trigonal Sc3Si2Cl in P-3m1, trigonal; PET-OMAD-S (machine-learned potential); volume: 20 Å³/atom
cubic MnZn4 in Im-3m, cubic, +1% [001] uniaxial strain; GGA-PBE (remark: not the ground state); net moment: 0.0 μB/atom
BaCaTi2O6 in Amm2, +1% biaxial strain in the (001) plane; GGA-PBE; calculated smallest direct gap: 2.540 eV
cubic Mg4Cl5F3 in P-43m, cubic; LDA (remark: doubtful: it includes the strain energy of another functional's geometry); energy of formation: -2.4 eV/atom